Ca2Mg2SiGe [Cm] by PBEsol → energy relative to the Pmc21 order 0.078 meV/atom